Simulation summary

| Formula | Case | Theory | Remark | Result |
|---|---|---|---|---|
| splitting of surface-bound CH2OH into surface-bound CHOH and one hydrogen adatom on the nickel/silicon-terminated (010) face of NiSi (b the shortest axis, c the longest) | - | RPBE//rev-vdW-DF2 | not checked against measurements | surface reaction energy ΔE, each adsorbate in its own cell 0.25 eV |
| amorphous HfO2 with 6.7 OH per nm² | reaction [C6H13S]* + HfCp(NMe2)3 → NMe2* + [C6H13S]Hf(C5H5)(NMe2)2 (HfCp(NMe2)3 = (cyclopentadienyl)tris(dimethylamido)hafnium) at a full inhibitor layer of hexanethiol (bound by HexSH + OH* → C6H13S* + H2O; 4.2 per nm²), 1.19 nm² cell | optB88-vdW//r2SCAN+rVV10 | not checked against measurements; in the adsorbed product the ligand only bridges to the surface; one patch of a glass that a learned potential made; other bonds change too | reaction energy from the separated reactants to the adsorbed products 1.77 eV |